{"formula": "Si2B", "sg": "I41/amd", "xc": "DFT-r2SCAN", "bulk modulus K [GPa]": 120}
{"formula": "CaFe2O4-type Co2CaO4", "xc": "r2SCAN+rVV10", "bulk modulus K [GPa]": 224}
{"formula": "Sn3Ca9O2", "sg": "P-3m1", "xc": "DFT-r2SCAN", "bulk modulus K [GPa]": 49}
{"formula": "gadolinium ferrite", "sg": "Pnma", "xc": "r2SCAN+U", "bulk modulus K [GPa]": 191, "lab value": "bulk modulus = 182 GPa (GdFeO3-type perovskite, isothermal, from high-pressure compression)"}
{"formula": "VMg2O3", "sg": "Fddd", "xc": "r2SCAN+U", "bulk modulus K [GPa]": 173}
{"formula": "V3Bi5O15", "sg": "P1", "xc": "r2SCAN+U", "bulk modulus K [GPa]": 54}
{"formula": "Zn2MgN2", "sg": "P-3m1", "xc": "DFT-r2SCAN", "bulk modulus K [GPa]": 144}
{"formula": "CrAl4MgNa6O12", "sg": "Pc", "xc": "r2SCAN+U", "bulk modulus K [GPa]": 80}